First-principles data

At the r2SCAN+rVV10//rev-vdW-DF2 level, the reaction IrCl(CO)3* → IrCl(CO)2* + CO* on Ir(111) precovered with 11.6 Al per nm² (1.03 nm² cell) (remark: the same calculation in rev-vdW-DF2 missed its lab check on clean surfaces' barriers; the search may have missed a lower arrangement of the layer; the path may rise further; only an estimate, as no saddle converged; further bonds break past the saddle) shows an E_TS relative to the gas-phase reactant of -0.07 eV.
At the RPBE//rev-vdW-DF2 level, N2O(ads) → NO(ads) + N(ads) on Mo(110) at a CO precoverage of 10.7 nm⁻² (slab cell with a surface area of 1.12 nm²) (remark: the barrier may be too high, as the path starts above the reactants' lowest state; any barrier to entering the layer is left out) shows an E_TS relative to the gas-phase reactant of 0.65 eV.
At the RPBE//rev-vdW-DF2 level, the reaction Rh(C2H4)2(Cp)* → Rh(C2H4)2* + (Cp)* on Rh(111) precovered with 10.2 O per nm² (slab cell with a surface area of 1.57 nm²) (remark: the barrier may be too high, as the path starts above the reactants' lowest state; DFT didn't follow the whole path) shows an E_TS relative to the gas-phase reactant of 2.05 eV.
At the optB88-vdW//rev-vdW-DF2 level, the elementary step (CH3)2NNH2* → CH3N(CH2)NH2* + H* on the Ru(0001) surface precovered by 1.9 chd nm⁻² (1.59 nm² cell, chd: 1,3-cyclohexadiene) (remark: the same calculation in rev-vdW-DF2 missed its lab check on clean surfaces' barriers; any barrier to entering the layer is left out) shows an E_TS relative to the gas-phase reactant of -0.75 eV.